rock-salt NaCl [Fm-3m], at the r²SCAN equilibrium geometry by HLE17 -> theoretical Eg^dir 6.79 eV; vs experiment: band gap 8.5 eV (NaCl type)